Computed values

According to optB88-vdW on rev-vdW-DF2 geometries, an ordered monolayer of the phosphonic acid C6H7O3P (R-PO(OH)2 → RPO3* + H2, R = phenyl) on adsorbate-free Cu(111) surface (remark: this kind of calculation missed its lab check; at one density or more, includes a rearrangement of the surface; at one density or more, without spin, though the layer may be magnetic) has a molecular areal density of lowest energy per molecule (candidates 3.64, 4.55 and 5.21) of 4.55 molecules/nm².
At the r²SCAN+rVV10 on rev-vdW-DF2 geometries level, an ordered monolayer of the sulfonic acid C12H26O3S (R-SO3H → RSO3* + ½ H2, R = dodecyl) on unmodified TiN (100) surface (remark: this kind of calculation missed its lab check) shows a molecular areal density of lowest energy per molecule (candidates 3.2, 3.74 and 4.48) of 4.48 molecules/nm².
According to BEEF-vdW on rev-vdW-DF2 geometries, an ordered monolayer of the carboxylic acid C3H6O2 (R-COOH → RCOO* + H*, R = ethyl, H* on a surface anion) on bare monoclinic WO3(001) (remark: this kind of calculation missed its lab check; at one density or more, protons moved, so the layer isn't quite the equation's product) has a surface density that minimises the energy per molecule, of the two values 1.84 and 3.69 of 1.84 molecules/nm².
At the optB88-vdW on rev-vdW-DF2 geometries level, an ordered monolayer of the silanetriol C11H26O4Si (O-H* + R-Si(OH)3 → O-Si(OH)2R* + H2O, R = 11-hydroxyundecyl) on β-Si3N4(0001) terminated with 6.0 OH nm⁻² and 6.0 NH nm⁻² (remark: this kind of calculation missed its lab check; the silanes aren't cross-linked) shows a surface density that minimises the energy per molecule, of the two values 2 and 4 of 2.00 molecules/nm².
At the optB88-vdW on rev-vdW-DF2 geometries level, an ordered monolayer of the phosphonic acid C4H11O3P (R-PO(OH)2 → RPO3H* + H*, R = butyl, H* on a surface anion) on unmodified Cu2O (111) surface (remark: this kind of calculation missed its lab check; a non-stoichiometric surface may be more stable; at one density or more, not every molecule is bonded to the surface; at one density or more, protons moved, so the layer isn't quite the equation's product; at one density or more, includes a rearrangement of the surface) shows a surface density that minimises the energy per molecule, of the two values 3.23 and 4.84 of 3.23 molecules/nm².
At the rev-vdW-DF2 level, an ordered monolayer of the silanetriol C8H20O3Si (O-H* + R-Si(OH)3 → O-Si(OH)2R* + H2O, R = octyl) on hydroxylated α-Al2O3(0001), with 15.3 bridging OH per nm² (remark: this kind of calculation missed its lab check; the silanes aren't cross-linked) shows a surface density that minimises the energy per molecule, of the two values 3.41 and 5.11 of 3.41 molecules/nm².
According to optB88-vdW on rev-vdW-DF2 geometries, an ordered monolayer of the phosphonic acid C12H27O3P (R-PO(OH)2 → RPO3H* + H*, R = dodecyl, H* on a surface anion) on bare rutile TiO2(110) (remark: this kind of calculation missed its lab check; sensitive to the slab's thickness; at one density or more, not every molecule is bonded to the surface; at one density or more, protons moved, so the layer isn't quite the equation's product) has a molecular areal density of lowest energy per molecule (candidates 2.61, 3.49 and 5.23) of 2.61 molecules/nm².
According to rev-vdW-DF2, an ordered monolayer of the carboxylic acid C11H5F17O2 (R-COOH → RCOO* + H*, R = 1H,1H,2H,2H-perfluorodecyl, H* on a surface anion) on bare monoclinic HfO2(001) substrate (remark: this kind of calculation missed its lab check; at one density or more, includes a rearrangement of the surface) has a molecular areal density of lowest energy per molecule (candidates 1.9, 2.53 and 3.79) of 1.90 molecules/nm².
According to BEEF-vdW on rev-vdW-DF2 geometries, an ordered monolayer of the carboxylic acid C3H6O2 (R-COOH → RCOO* + ½ H2, R = ethyl) on adsorbate-free Ru(0001) surface (remark: this kind of calculation missed its lab check) has a molecular areal density of lowest energy per molecule (candidates 3.97, 4.54 and 5.29) of 4.54 molecules/nm².
At the optB88-vdW on rev-vdW-DF2 geometries level, an ordered monolayer of the aminosilane C12H29NSi (O-H* + R-SiMe2(NMe2) → O-SiMe2R* + HNMe2, R = octyl) on SiO2(0001) (α-quartz, 9.7 geminal SiOH/nm²) (remark: this kind of calculation missed its lab check) shows a molecular areal density of lowest energy per molecule (candidates 1.95, 2.44 and 3.25) of 1.95 molecules/nm².
At the optB88-vdW on rev-vdW-DF2 geometries level, an ordered monolayer of the amine C12H27N (R-NH2 → RNH2*, R = dodecyl) on adsorbate-free W(110) surface (remark: this kind of calculation missed its lab check) shows a molecular areal density of lowest energy per molecule (candidates 3.54, 4.04 and 4.72) of 3.54 molecules/nm².
According to r²SCAN+rVV10 on rev-vdW-DF2 geometries, an ordered monolayer of the phosphonic acid C8H19O3P (R-PO(OH)2 → RPO3* + H2, R = octyl) on bare Mo(110) (remark: this kind of calculation missed its lab check) has a molecular areal density of lowest energy per molecule (candidates 3.58, 4.09 and 4.77) of 3.58 molecules/nm².